Simulation summary

Compound; Case; Functional; Remark; Result
Ge(100)-(2×1) with every dimer capped by one OH and one H, the OH groups aligned on one side of the row; "Si atom (in SiH3; bonded to 3 H, and to O of the surface) of the adsorbed product of the step O-H* + SiH3(NiPr2) → O-SiH3* + HNiPr2, coverage = 0.78/nm2"; r2SCAN ΔSCF on r2SCAN+rVV10 geometries; "its lab check passed, but had no case like this; the product may have lower forms"; E_B(Si 2p3/2) (adsorbate-free surface E_vac = 0, calibrated to one experimental line) 105.66 eV
clean (010) face of orthorhombic NiSi (Pnma, shortest axis b); "surface Si atom (bonded to 4 Ni and Si, and to C of the adsorbate; level with the adsorbate-free surface's top heavy atom) beside intact adsorbed Mo(CO)6, coverage = 0.89/nm2"; RPBE ΔSCF on r2SCAN+rVV10 geometries; "its lab check passed, but had no case like this; the thin slab distorts; the surface is metastable, as it has a lower form; at best metastable, as a reacted form is lower; a bond of the surface opens"; "Si 2p3/2 core-electron binding energy (CEBE) from E_F on a scale anchored to one measured line 99.33 eV; Si 2p3/2 BE shift from the substrate signal -0.35 eV"
clean (110) surface of RuAl; "Si atom (in ISi; bonded to I, and to 2 Ru of the surface) of reacted SiI4 (split into ISi (on Ru) and 3 × I (on Ru)), coverage = 1.00/nm2"; RPBE ΔSCF on r2SCAN+rVV10 geometries; "its lab check passed, but had no case like this; other products may be lower"; Si 2p3/2 core-electron binding energy (CEBE) from E_F on a scale anchored to one measured line 99.61 eV
α-cristobalite SiO2(101) with 2.4 OSiMe3 and 2.4 OH per nm²; "surface Si atom (bonded to O and 2 C, and to Cl of the adsorbate; 1.3 Å below the adsorbate-free surface's top heavy atom) beside reacted Cl2 (split into CH3Cl (with CH3 from the slab, with no bond to the surface) and Cl (on Si)), coverage 0.61 per nm²"; HSE06 ΔSCF on r2SCAN+rVV10 geometries; "its lab check passed, but had no case like this; one of several forms of this termination; other products may be lower"; "E_B(Si 2p3/2) (adsorbate-free surface E_vac = 0, calibrated to one experimental line) 106.62 eV; Si 2p3/2 BE shift from the substrate signal -1.25 eV"
bare bixbyite In2O3(111); "Si atom (in C3H9Si; bonded to 3 C, and to O of the surface) of the adsorbed product of the step SiMe3(NMe2) → SiMe3* + NMe2*, coverage 0.56 per nm²"; HSE06 ΔSCF on r2SCAN+rVV10 geometries; "its lab check passed, but had no case like this; the product may have lower forms"; E_B(Si 2p3/2) (adsorbate-free surface E_vac = 0, calibrated to one experimental line) 105.91 eV
pristine α-Al₂O₃(0001); "Si atom (in Cl3Si; bonded to 3 Cl, and to O of the surface) of reacted SiCl4 (split into Cl3Si (on Al and O) and Cl (on Al)), coverage = 0.73/nm2"; r2SCAN ΔSCF on r2SCAN+rVV10 geometries; "its lab check passed, but had no case like this; other products may be lower"; E_B(Si 2p3/2) (adsorbate-free surface E_vac = 0, calibrated to one experimental line) 108.91 eV
pristine (0001) facet of β-phase Si₃N₄; "surface Si atom (bonded to 3 N, and to O of the adsorbate; 0.2 Å below the adsorbate-free surface's top heavy atom) beside intact adsorbed CO, coverage = 0.67/nm2"; HSE06 ΔSCF on r2SCAN+rVV10 geometries; "its lab check passed, but had no case like this; the surface is metastable, as it has a lower form"; "E_B(Si 2p3/2) (adsorbate-free surface E_vac = 0, calibrated to one experimental line) 108.75 eV; Si 2p3/2 BE shift from the substrate signal 1.93 eV"
bare CoSi2(111), ending in a Si-Co-Si trilayer; "surface Si atom (bonded to 3 Co and Si, and to I of the adsorbate; level with the adsorbate-free surface's top heavy atom; one of 2 alike) beside reacted SiH2I2 (split into SiH2 (on Co and Si) and 2 × I (on Co and Si)), coverage 0.91 per nm²"; RPBE ΔSCF on r2SCAN+rVV10 geometries; "its lab check passed, but had no case like this; other products may be lower"; "Si 2p3/2 core-electron binding energy (CEBE) from E_F on a scale anchored to one measured line 99.16 eV; Si 2p3/2 BE shift from the substrate signal -0.34 eV"
bare Si(100), with buckled dimers (p(2×2)); "surface Si atom (bonded to 3 Si, and to O of the adsorbate; 0.4 Å below the adsorbate-free surface's top heavy atom) beside intact adsorbed SiMe3(OMe), coverage 0.85 per nm²"; PBEsol ΔSCF on r2SCAN+rVV10 geometries; "its lab check passed, but had no case like this; at best metastable, as a reacted form is lower"; "E_B(Si 2p3/2) (adsorbate-free surface E_vac = 0, calibrated to one experimental line) 105.27 eV; Si 2p3/2 BE shift from the substrate signal 0.93 eV"
O-covered Ir(111) (0.25 ML, fcc sites, 2×2); Si atom (bonded to H and 3 Cl, and to O and Ir of the surface) of intact adsorbed SiHCl3, coverage = 0.98/nm2; r2SCAN ΔSCF on r2SCAN+rVV10 geometries; "its lab check passed, but had no case like this; partly dissociated, with a bond stretched by over 18%; at best metastable, as a reacted form is lower"; Si 2p3/2 core-electron binding energy (CEBE) from E_F on a scale anchored to one measured line 101.06 eV
clean monoclinic HfO₂(1̄11) surface; "Si atom (in SiH3; bonded to 3 H, and to O of the surface) of reacted SiH4 (split into SiH3 (on O) and H (on Hf)), coverage = 0.76/nm2"; PBEsol ΔSCF on r2SCAN+rVV10 geometries; "its lab check passed, but had no case like this; other products may be lower"; E_B(Si 2p3/2) (adsorbate-free surface E_vac = 0, calibrated to one experimental line) 105.77 eV
clean Mo(110); Si atom (bonded to 4 F) of intact adsorbed SiF4, coverage = 0.89/nm2; r2SCAN ΔSCF on r2SCAN+rVV10 geometries; "its lab check passed, but had no case like this; at best metastable, as a reacted form is lower"; Si 2p3/2 core-electron binding energy (CEBE) from E_F on a scale anchored to one measured line 102.42 eV